## Cr4Mn3AgO12 [Im-3]
PBE+U results
cell length a: 7.469 Å

## NiIn2 [I4/mcm]
DFT-PBE results
cell length a: 6.458 Å
c: 5.508 Å
density: 8.337 g/cm3
average nearest-neighbour interatomic distance: 2.754 Å